Calculated properties

We ran PET-OMAD-S+D3(BJ) (machine-learned potential) on YInAl2N4 (space group I-4) (under biaxial strain of +4.5% in the (001) plane, other dimensions fixed) (remark: without LO-TO splitting) and found that its top zone-centre optical mode is 608 cm⁻¹.
We ran DFT-HSE06 on Au4Ca4BiSb3 (space group P-43m) and found that its theoretical bandgap is 0.0 eV.
When ScCa2BiO6 (space group R3) is calculated with TASK, the theoretical minimum direct band gap is 3.251 eV.
When CdHg3Zn2Te6 (space group P3m1) is calculated with Stillinger-Weber (force field), the compression modulus is 47 GPa.
When RhPt3 (space group P4/mmm) is calculated with r2SCAN+D3(BJ)-ATM, the cell volume per atom is 15 Å3/atom.
When YGaAl2 (space group P4/mmm) is calculated with MS-B86bl (remark: doubtful), the average electron speed at the Fermi level is 6.783 10⁵ m/s.
We ran DFT-r2SCAN on AgAlSeTe (space group I2_12_12_1) and found that its lowest ω_opt(Γ) (< 0 if imaginary) is 25.55 cm⁻¹, its direction-averaged lattice contribution to the thermal conductivity at 300 K is 0.817 W m⁻¹ K⁻¹ and its lattice thermal conductivity (κxx + κyy + κzz)/3 at 300 K with one isotope per element is 0.819 W m⁻¹ K⁻¹.
When BaSr3Hf4O12 (space group P4/mmm) (lattice fixed to that of BaSr3Ti4O12) is calculated with DFT-HSE06, the theoretical minimum direct band gap is 5.473 eV.
When scheelite-type HfSiO4 (ε_biax = +1.2% in the (110) plane) is calculated with DFT-PBEsol, the εs is 15. In experiments on unstrained HfSiO4 (amorphous), the static permittivity is 11.
We ran r2SCAN+D3(BJ) on Pt3TeS5 (space group Cm) (+1.5% uniaxial strain along [010]) and found that its lowest ω_opt(Γ) (< 0 if imaginary) is 58.09 cm⁻¹.
When LaNiGe (space group P-6m2) is calculated with DFT-HSE06, the lowest ω_opt(Γ) (< 0 if imaginary) is 97.58 cm⁻¹.
We ran v2-sregTM on B20 MnSi (space group P213) (+0.75% biaxial strain in the (001) plane) and found that its density of states within about 0.2 eV of the Fermi energy is 0.487 states/eV per atom, its spin polarization around the Fermi energy is -79.80 % and its maximum site-projected spin moment is 1.082 μB. When unstrained MnSi (cubic B20, P213) is measured, the ordered moment is 0.4 μB (for Mn, helimagnetic ordered state).